Simulation summary

| Compound | System | Theory | Remark | Result |
|---|---|---|---|---|
| vacuum-separated ZrO2 (100) slab containing 2 cation layers and constructed from the monoclinic structure (space group P21/c) | bare | r2SCAN+rVV10 | this method missed its lab check | Δd_1,2/d_bulk (cation layers counted from the surface, average of both surfaces) -6.5 % |
| freestanding (111)-oriented Hf0.5Zr0.5O2 thin film 5 cation layers thick, cut from the ferroelectric orthorhombic Pca2_1 phase | polar axis c, Hf and Zr in alternate planes, with 2 × (O replaced by NH) on each face per 45 Å² cell | r2SCAN+rVV10 | not checked against measurements | cation interlayer relaxation Δd_1,2 vs. bulk (counted from the P+ surface) 0.2 %; cation interlayer relaxation Δd_2,3 vs. bulk (counted from the P+ surface) 0.6 %; cation interlayer relaxation Δd_3,4 vs. bulk (counted from the P+ surface) 0.6 %; cation interlayer relaxation Δd_4,5 vs. bulk (counted from the P+ surface) -1.8 % |
| Pbcn HfO2 (001) slab in vacuum (5 cation layers) | indexed on a 4.9 × 5.7 × 5.2 Å cell, bare | r2SCAN+rVV10 | this method missed its lab check | Δd_1,2/d_bulk (cation layers counted from the surface, average of both surfaces) -1.3 %; Δd_2,3/d_bulk (cation layers counted from the surface, average of both surfaces) 0.5 % |